First-principles data

| Crystal | Symmetry | Case | Method | Remark | Result |
|---|---|---|---|---|---|
| aluminum antimonide | F-43m | APB on (110), p = 10×10²⁰ cm⁻³ | HSE06 on r2SCAN geometries | not checked against measurements; the cell has little or no gap | fault energy per unit area 359 mJ/m² |
| an isolated pair of neutral H and Ti atoms | - | lowest electronic state found, classical scattering by the repulsive part of the potential, by centre-of-mass energy | scalar-relativistic ωB97M-V | not checked against measurements | σMT(E = 100 eV) 0.795 Å²; σMT(E = 300 eV) 0.355 Å²; σMT(E = 1000 eV) 0.110 Å²; σMT(E = 3000 eV) 0.0295 Å² |
| bare TiN(100) versus amorphous Si3N4 with 4.3 NH2 and 4.3 NH per nm² | - | initial uptake of bis(ethylcyclopentadienyl)ruthenium after the inhibitor dichlorodimethylsilane (100 Pa; a layer with a one-molecule gap in each cell wherever it stays), precursor at 10 Pa | transition-state theory on rev-vdW-DF2//r2SCAN+rVV10 (no better than guessing on published processes) | this method missed its lab check on sticking probabilities; first steps on ideal surfaces, not a film's selectivity; one patch of a glass that a learned potential made; the limits are for a further step that takes 1 s or no time; the slab has a lower form; this approach missed its lab check on selectivity; uptake on TiN(100) may be too high | lower-bound log₁₀ uptake-rate ratio, TiN(100)/Si₃N₄, at 150 °C 18.1; lower-bound log₁₀ uptake-rate ratio, TiN(100)/Si₃N₄, at 250 °C 14.7; lower-bound log₁₀ uptake-rate ratio, TiN(100)/Si₃N₄, at 350 °C 12.5; log10(r_TiN(100)/r_Si₃N₄) upper bound (150 °C) 21.9; log10(r_TiN(100)/r_Si₃N₄) upper bound (250 °C) 17.8; log10(r_TiN(100)/r_Si₃N₄) upper bound (350 °C) 15.1 |
| two-atom system of uncharged Mg and Ni in free space | - | spin-polarized (unrestricted), lowest state found | scalar-relativistic MP2 | less sure, as one determinant describes the pair poorly; unlike r2SCAN's | net unpaired electron count at an internuclear distance of 1.2 Å 2 |